Simulation summary

Fe$_3$V (Pm$\bar{3}$m), -0.5% uniaxial strain along [111]
functional: DFT-LDA
remark: doubtful
net magnetization: 1.00 μB/atom